First-principles data

* titanium aluminide/6H-SiC(0001̄) Schottky contact: r²SCAN with HSE06 band edges (remark: this method failed its lab check) Schottky barrier to the conduction band 0.47 eV, Schottky barrier to the valence band 2.44 eV
* tetragonal Ta₂Ni(101)/c-BN(110) interface: r²SCAN+rVV10 with HSE06 band edges (remark: this method failed a lab check: a barrier's change between two metals on one substrate) Schottky barrier to the conduction band 2.99 eV, Schottky barrier to the valence band 2.80 eV